| Compound | Case | Method | Remark | Activation barrier (from the adsorbed state) [eV] | Transition-state energy (relative to the separated reactants) [eV] | Overall barrier (largest rise from any state to a later one) [eV] |
|---|---|---|---|---|---|---|
| otherwise H-covered Si(110) | reaction Ge2H6(g) → GeH3* + GeH3* (dissociative adsorption) at two bonded surface atoms (bare Si and bare Si), 1.25 nm² cell | HSE06-D3(BJ)//r2SCAN+rVV10 with a CCSD(T) cluster correction | r2SCAN+rVV10 missed its lab check on barriers | 0.61 | 0.10 | 0.61 |